DFT results

crystal	space group	functional	remark	energy of mixing from Bi2Te3 and Sb2Te3 in the R3m structure [meV/atom]
BiSb3Te6	Cm, no. 8	r²SCAN+rVV10	doubtful: it includes the strain energy of another functional's geometry	1.269
BiSbTe3	Cm	r²SCAN+rVV10	doubtful: it includes the strain energy of another functional's geometry	0.879